Simulation summary

At the r2SCAN+D3(BJ) level, a 2D sheet of BSe [No. 42] (3-layer) shows an electron affinity (EA) of 3.03 eV.